Q: What does rev-vdW-DF2//r2SCAN+rVV10 give for the removal of one surface atom as GaF3(g) on rearranged configuration of the OH-covered amorphous InGaZnO4 surface after exchange of 5.2 OH groups per nm² for F (1.16 nm² cell) (remark: not checked against measurements; an upper bound; one patch of a glass that a learned potential made)?
A: The energy cost of removal at the easiest site found, with any ligands abstracted from the surface is 5.04 eV.

Q: What does RPBE//r2SCAN+rVV10 give for the removal of one surface atom as Pd(g) on Pd(110) surface carrying 14.0 adsorbed chlorine atoms per nm², with no termination before adsorption (0.86 nm² cell) (remark: not checked against measurements; a rebuilt layer, which a real surface needn't reach; an upper bound; its electronic state is in doubt; r2SCAN+rVV10's magnetism here may be an artefact)?
A: The energy cost of removal at the easiest site found, with any ligands abstracted from the surface is 3.53 eV.

Q: What does HSE06//r2SCAN+rVV10 give for the removal of one surface atom as ZnBr2(g) on initially bare wurtzite ZnO(10-10), after replacing 4.5 O per nm² by 2 Br each (1.34 nm² cell) (remark: not checked against measurements; a rebuilt layer, which a real surface needn't reach; an upper bound)?
A: The energy cost of removal at the easiest site found, with any ligands abstracted from the surface is 1.48 eV.

Task: estimate the RPBE//r2SCAN+rVV10 result for the removal of one surface atom as Al(g) on Al(111) surface carrying 29.0 adsorbed oxygen atoms per nm², with no termination before adsorption (0.83 nm² cell) (remark: not checked against measurements; a rebuilt layer, which a real surface needn't reach; an upper bound).
Answer: energy cost of removal at the easiest site found, with any ligands abstracted from the surface 3.17 eV

Q: What does r2SCAN+rVV10 give for the removal of one surface atom as InF3(g) on (111) surface of cubic bixbyite In2O3, initially clean, after substitution of 2 F for each of 10.1 O atoms per nm² (1.78 nm² cell) (remark: not checked against measurements; a rebuilt layer, which a real surface needn't reach; an upper bound)?
A: The energy cost of removal at the easiest site found, with any ligands abstracted from the surface is 4.16 eV.

Q: What does HSE06//r2SCAN+rVV10 give for the removal of one surface atom as SiF3(g) on initially bare Si(100), with buckled dimers (p(2×2)), after adsorbing 16.9 F per nm² (1.18 nm² cell) (remark: not checked against measurements; a rebuilt layer, which a real surface needn't reach; an upper bound)?
A: The energy cost of removal at the easiest site found, with any ligands abstracted from the surface is 2.26 eV.

Q: What does rev-vdW-DF2//r2SCAN+rVV10 give for the removal of one surface atom as W(g) on W(110) surface carrying 7.1 adsorbed oxygen atoms per nm², with no termination before adsorption (0.85 nm² cell) (remark: not checked against measurements; an upper bound)?
A: The energy cost of removal at the easiest site found, with any ligands abstracted from the surface is 10.02 eV.

Task: estimate the rev-vdW-DF2//r2SCAN+rVV10 result for the removal of one surface atom as H2O(g) on fluorinated α-Al2O3(0001) (15.3 bridging F/nm²) after adsorption of 1.5 HF/nm² (1.37 nm² cell) (remark: not checked against measurements; a rebuilt layer, which a real surface needn't reach; an upper bound).
Answer: energy cost of removal at the easiest site found, with any ligands abstracted from the surface 0.86 eV

Task: estimate the HSE06//r2SCAN+rVV10 result for the removal of one surface atom as ZrBr4(g) on initially unmodified, bare monoclinic ZrO2(-111) in which 6.8 O per square nanometre have each given way to 2 Br (1.33 nm² cell) (remark: not checked against measurements; a rebuilt layer, which a real surface needn't reach; an upper bound).
Answer: energy cost of removal at the easiest site found, with any ligands abstracted from the surface -0.29 eV

Q: What does r2SCAN+rVV10 give for the removal of one surface atom as HfCl4(g) on restructured clean m-HfO2(001) after adsorption of 8.5 HCl molecules per nm² (1.05 nm² cell) (remark: not checked against measurements; a rebuilt layer, which a real surface needn't reach; an upper bound)?
A: The energy cost of removal at the easiest site found, with any ligands abstracted from the surface is 3.49 eV.

Q: What does HSE06//r2SCAN+rVV10 give for the removal of one surface atom as AsCl3(g) on Cl-covered GaAs(110) at a coverage of 3.0 Cl atoms/nm², starting from the clean surface (1.35 nm² cell) (remark: not checked against measurements; a rebuilt layer, which a real surface needn't reach; an upper bound)?
A: The energy cost of removal at the easiest site found, with any ligands abstracted from the surface is 4.50 eV.

Task: estimate the RPBE//r2SCAN+rVV10 result for the removal of one surface atom as TiCl(g) on Cl-covered TiN(100) at a coverage of 1.4 Cl atoms/nm², starting from the clean surface (0.71 nm² cell) (remark: not checked against measurements; an upper bound).
Answer: energy cost of removal at the easiest site found, with any ligands abstracted from the surface 6.90 eV